Simulation summary

LAK on r²SCAN geometries predicts that an H atom (neighbours Zn at 1.69 Å (which has 3 O), In at 1.92 Å (5 O); nearest O at 2.84 and 2.90 Å) at an O vacancy holding one H (charge +1; as H on metal; the missing O was bonded to 1 In, 1 Ga and 2 Zn; nearest metals Zn at 1.6 Å, In at 2.2 Å, Zn at 2.6 Å, Ga at 3.1 Å and In at 3.4 Å) in amorphous InGaZnO4 (cooled at 270 K/ps) (remark: such values missed their lab check, which had only other elements; a learned potential made the glass; includes a lasting rearrangement of the glass) has a C_Q(²H) of 0.060 MHz and an electric-field-gradient (EFG) asymmetry η of 0.24.

r2SCAN gives an H atom (of a hydroxyl; nearest O at 0.969 and 2.34 Å; its O has Ga at 1.92 Å (which has 5 O), Ga at 2.02 Å (4 O)) at interstitial H (charge -1; as a hydroxyl; nearest metals Ga at 2.4 Å, Ga at 2.5 Å, Ga at 2.9 Å, In at 3.1 Å and Ga at 3.3 Å) in amorphous InGaZnO_x (In/Ga/Zn molar ratio 1/4/1) (remark: such values missed their lab check, which had only other elements; a learned potential made the glass; metals trap two of the electrons, and in HSE06 such forms are almost never as stable as charge +1) a C_Q(²H) of 0.291 MHz and an electric-field-gradient (EFG) asymmetry η of 0.05.